Simulation summary

* SiO2 in No. 5, neutral silicon vacancy (site 1 of 3), 24-atom cell, O-rich: PBEsol E_f 5.85 eV
* MnP-type PdSi: LAK average DOS within approximately ±0.4 eV of the Fermi level 0.255 states/eV per atom
* HgP4 in No. 14: PBE0@PBE computed lowest direct band-gap energy E_dir 1.875 eV
* WNbTe4 in No. 187, neutral niobium self-interstitial, 24-atom cell: r2SCAN+rVV10 average DOS within approximately ±0.4 eV of the Fermi level 0.440 states/eV per atom
* Ti3HfC2N2 in No. 6, vanadium on the titanium site (site 3 of 3), 1 in 12: r²SCAN average DOS within approximately ±0.4 eV of the Fermi level 0.317 states/eV per atom
* Heusler MnFe2Al in Fm-3m, Mo substituting for Fe, 1 in 16: PET-OMat-S (machine-learned potential) (remark: not the ground state) substitution energy E_sub 0.87 eV
* In2SeS, antimony on the selenium site in a sheet, 1 in 8: WC electron affinity 5.48 eV
* SnGe3 in No. 156: PBE mean atomic volume 27.3 A^3/atom